Computed values

compound  space group  method  result
Hf2TaWC4  I4/mmm  PBEsol  elastic stiffness coefficient c33 694.5 GPa; elastic stiffness coefficient c44 188.6 GPa; Poisson's ratio (Hill) 0.212; vL (polycrystal) 6.496 km/s; polycrystalline shear wave velocity 3.926 km/s; θD from elastic constants 576.3 K
tetragonal Mo5Ta3  P4mm, no. 99  PBEsol  elastic stiffness coefficient c33 422.4 GPa; elastic stiffness coefficient c44 89.97 GPa; Poisson's ratio (Hill) 0.312; vL (polycrystal) 5.516 km/s; polycrystalline shear wave velocity 2.882 km/s; θD from elastic constants 380.1 K
tetragonal GaRhSr  P4/nmm, no. 129  HISS  elastic stiffness coefficient c33 33.01 GPa; elastic stiffness coefficient c44 25.07 GPa; Poisson's ratio (Hill) 0.184; vL (polycrystal) 3.688 km/s; polycrystalline shear wave velocity 2.296 km/s; θD from elastic constants 260.2 K
hexagonal La2LiSi2Zn  P-6m2, no. 187  PBEsol  elastic stiffness coefficient c33 82.11 GPa; elastic stiffness coefficient c44 51.63 GPa; polarization-averaged intraband plasma energy 2.815 eV; bare in-plane plasma frequency ωp,ab 2.888 eV; intraband plasma energy for polarisation parallel to the c axis 2.663 eV; ⟨ρλ⟩ (orientational average) 23.38 10⁻¹⁶ Ω m²
Ti2FeIr2CuGa2  P-4m2  PBEsol  elastic stiffness coefficient c33 254.6 GPa; elastic stiffness coefficient c44 117.1 GPa; Poisson's ratio (Hill) 0.351; vL (polycrystal) 5.221 km/s; polycrystalline shear wave velocity 2.502 km/s; θD from elastic constants 352.7 K
tetragonal BaInOSr2  P4/mmm, no. 123  SOGGA  elastic stiffness coefficient c33 74.09 GPa; elastic stiffness coefficient c44 28.37 GPa; Poisson's ratio (Hill) 0.252; vL (polycrystal) 3.738 km/s; polycrystalline shear wave velocity 2.152 km/s; θD from elastic constants 232.7 K
YRuIrGa2  I-4m2  HSE06  elastic stiffness coefficient c33 195.7 GPa; elastic stiffness coefficient c44 9.87 GPa; Poisson's ratio (Hill) 0.385; vL (polycrystal) 4.307 km/s; polycrystalline shear wave velocity 1.863 km/s; θD from elastic constants 239.8 K
tetragonal B2NbTi2  P4/mbm, no. 127  PBEsol  elastic stiffness coefficient c33 323.4 GPa; elastic stiffness coefficient c44 123.9 GPa; Poisson's ratio (Hill) 0.244; vL (polycrystal) 7.906 km/s; polycrystalline shear wave velocity 4.599 km/s; θD from elastic constants 668.2 K
trigonal F2SSr2  P-3m1, no. 164  PBEsol  elastic stiffness coefficient c33 109.8 GPa; elastic stiffness coefficient c44 39.43 GPa; Poisson's ratio (Hill) 0.270; vL (polycrystal) 5.156 km/s; polycrystalline shear wave velocity 2.895 km/s; θD from elastic constants 352.1 K
Zr3PtAl3Si2  P-62m  PBEsol  elastic stiffness coefficient c33 213.8 GPa; elastic stiffness coefficient c44 90.10 GPa; Poisson's ratio (Hill) 0.335; vL (polycrystal) 5.605 km/s; polycrystalline shear wave velocity 2.792 km/s; θD from elastic constants 364.5 K
trigonal LuS3Sc2  P-3m1, no. 164  HSE06  elastic stiffness coefficient c33 150.1 GPa; elastic stiffness coefficient c44 81.96 GPa; Poisson's ratio (Hill) 0.283; vL (polycrystal) 5.703 km/s; polycrystalline shear wave velocity 3.136 km/s; θD from elastic constants 396.2 K
tetragonal Al2MgSe4  P-42m, no. 111  r²SCAN  elastic stiffness coefficient c33 59.77 GPa; elastic stiffness coefficient c44 26.08 GPa; Poisson's ratio (Hill) 0.284; vL (polycrystal) 4.482 km/s; polycrystalline shear wave velocity 2.461 km/s; θD from elastic constants 278.5 K
rhombohedral Pt3SnSr2  R-3m, no. 166  PBEsol  elastic stiffness coefficient c33 186.8 GPa; elastic stiffness coefficient c44 28.26 GPa; polarization-averaged intraband plasma energy 5.080 eV; bare in-plane plasma frequency ωp,ab 3.981 eV; intraband plasma energy for polarisation parallel to the c axis 6.762 eV; ⟨ρλ⟩ (orientational average) 12.39 10⁻¹⁶ Ω m²
tetragonal Ag4Br3I  I-42m, no. 121  LDA  elastic stiffness coefficient c33 43.96 GPa; elastic stiffness coefficient c44 6.82 GPa; Poisson's ratio (Hill) 0.451; vL (polycrystal) 2.876 km/s; polycrystalline shear wave velocity 0.857 km/s; θD from elastic constants 94.28 K
trigonal Al2C4TaTi5  P3m1, no. 156  PBEsol  elastic stiffness coefficient c33 315.2 GPa; elastic stiffness coefficient c44 140.2 GPa; Poisson's ratio (Hill) 0.189; vL (polycrystal) 7.919 km/s; polycrystalline shear wave velocity 4.905 km/s; θD from elastic constants 693.5 K
tetragonal CuHf2NbRu2  P4mm, no. 99  PBEsol  elastic stiffness coefficient c33 255.6 GPa; elastic stiffness coefficient c44 79.61 GPa; polarization-averaged intraband plasma energy 2.909 eV; bare in-plane plasma frequency ωp,ab 3.223 eV; ⟨ρλ⟩ (orientational average) 27.91 10⁻¹⁶ Ω m²; ρλ perpendicular to the c-axis 22.53 10⁻¹⁶ Ω m²